Simulation summary

At the PBEsol on HSE06 geometries level, a substitutional Fe impurity at the Ga site next to an interstitial Be atom in wurtzite GaN (charge +1, spin 2, about Cs symmetry, nucleus: Ga with 4 N at 1.92 to 1.96 Å, 3.23 Å from the atom with the most spin) (remark: the isotropic part lacks core polarization) shows an isotropic ⁶⁹Ga hyperfine coupling a of 18.4 MHz and an axial ⁶⁹Ga hyperfine coupling b (A∥ = a + 2b) of 1.37 MHz.